First-principles data

Task: estimate the r2SCAN + Landauer transport result for F in fcc Ir (at the Σ3 (112)[1-10] STGB) (replacing Ir, 5.52 solute atoms per nm²) (remark: this method missed its lab check on pure metals' clean boundaries; may not be converged).
Answer: segregation-induced change in GB specific resistance 0.224 fΩ m², specific resistance 0.799 fΩ m², mean electron reflectivity 61.5 % and area-normalized Landauer conductance 0.7699 ×10¹⁵ S/m²

Task: estimate the r2SCAN + Landauer transport result for Mn replacing Ti at the (131) twin boundary of C54-type TiSi2 (1.37 solutes/nm², a < b < c setting) (remark: this method missed its lab check on pure metals' clean boundaries; what a magnetic solute adds depends strongly on the functional; the functionals differ on the solute's moment; may not be converged).
Answer: segregation-induced change in GB specific resistance -0.060 fΩ m², specific resistance 1.89 fΩ m², mean electron reflectivity 54.1 % and area-normalized Landauer conductance 0.2866 ×10¹⁵ S/m²

Task: estimate the PBEsol + spin-orbit coupling + Landauer transport result for B segregated to the Σ17 (530)[001] symmetrical tilt grain boundary in body-centered cubic W (interstitial solute, areal density 3.42 nm⁻²) (remark: the same calculation in r2SCAN missed its lab check on pure metals' clean boundaries; the solute changed the boundary's structure; the functionals differ widely on the added resistance; may not be converged).
Answer: segregation-induced change in GB specific resistance 0.020 fΩ m², specific resistance 1.64 fΩ m², mean electron reflectivity 56.2 % and area-normalized Landauer conductance 0.3426 ×10¹⁵ S/m²

Q: What does r2SCAN + Landauer transport give for Ti substituting for Sc at the Σ3 (112)[1-10] symmetric tilt grain boundary in L12 Al3Sc (0.61 solute atoms per nm²) (remark: this method missed its lab check on pure metals' clean boundaries; may not be converged)?
A: The segregation-induced change in GB specific resistance is 0.020 fΩ m², the specific resistance is 1.80 fΩ m², the mean electron reflectivity is 50.3 % and the area-normalized Landauer conductance is 0.2795 ×10¹⁵ S/m².